VF2 (Pnma) by r²SCAN => energy of formation -2.99 eV per atom
K3IrO4 (I4/mmm) by r²SCAN => energy of formation -1.39 eV per atom
Hf36Al4Si16O (Cm), no spin by r²SCAN => energy of formation -0.77 eV per atom
Si (Pbam) by r²SCAN+rVV10 => energy of formation 0.04 eV per atom
AgBiS2 (Fd-3m) by r²SCAN+rVV10 => energy of formation -0.33 eV per atom [experimental value: AgBiS2 (phase not stated): formation enthalpy = -118.6 kJ/mol (298 K, EMF)]
TiRuIrAl (Pmma) by r²SCAN => energy of formation -0.98 eV per atom
Co2VF6 (P42/mnm) by r²SCAN+U => energy of formation -2.58 eV per atom
KTlLa2Th2Ti2O12 (Pmma) by r²SCAN => energy of formation -3.40 eV per atom
BaCaSi4O10 (P4/ncc) by r²SCAN => energy of formation -3.13 eV per atom
Na2MgCl4 (Pbam) by r²SCAN+rVV10 => energy of formation -2.18 eV per atom
Y4Te3S3 (R3m) by HSE06+D3 => energy of formation -1.92 eV per atom
Ag2Ge13O24 (Pm) by r²SCAN => energy of formation -1.65 eV per atom
PaPt2In (Pnma) by r²SCAN => energy of formation -0.77 eV per atom
CaAl2ThO6 (P21/m) by r²SCAN => energy of formation -3.56 eV per atom
LiVW3S8 (P63/mmc) by r²SCAN => energy of formation -1.03 eV per atom
L21 Pd2MnIn by r²SCAN => energy of formation -0.56 eV per atom
CaAu(BF4)F6 (R-3) by r²SCAN+rVV10 => energy of formation -2.44 eV per atom
boron subarsenide (B6As) by r²SCAN+rVV10 => energy of formation -0.21 eV per atom
Pt2BiSb3 (R-3) by r²SCAN => energy of formation -0.45 eV per atom
MgGa2GeO6 (R3) by PBE0 => energy of formation -2.06 eV per atom
K3Sc2H9 (P63/m) by r²SCAN => energy of formation -0.31 eV per atom
Ba2WO2N2 (P21/c) by r²SCAN => energy of formation -2.00 eV per atom
Ta2SiTe4 (P21/c) by r²SCAN+rVV10 => energy of formation -0.45 eV per atom
Nb4CS4 (I4/mcm), non-spin-polarized by r²SCAN => energy of formation -0.83 eV per atom